DFT results

formula & system & theory & remark & switching barrier [meV per formula unit] & energy of the reversed state relative to the start, with the dopants left in place [meV per formula unit] & spontaneous polarization (half the charge switched along c) [μC/cm²] \\
\hline
polar orthorhombic Hf0.5Zr0.5O2 (space group 29) with a cation-site Ti fraction of 6.25% & (001) film, 0% biaxial strain, Hf15Zr15Ti2O64 SQS cell, homogeneous polarization switching with polar and spacer layers interchanged & DFT-PBEsol & not checked against measurements & 55.6 & -0.1 & 54.2 \\